First-principles data

HfRuCoAl (F-43m) / LDA (VWN) / density of states within about 0.4 eV of the Fermi energy: 0.265 states/eV per atom